## diffusion of F toward the bulk at the Si/Ti-terminated TiSi(210) surface, axes b < c < a, the most weakly bound atom of an adsorbed layer of 10.3 F atoms/nm² (10 per cell), with the others left on the surface, from its most stable site up to 2.15 Å deep to that 2.15 to 4.3 Å deep
r2SCAN+rVV10 on rescaled rev-vdW-DF2 geometries results
remark: not checked against measurements; metastable, as a structure with a displaced host atom lies over 1 eV lower; not the effective barrier, as the route passes a lower minimum that would trap the atom
energy of the saddle point relative to the starting site, without zero-point energy: 0.95 eV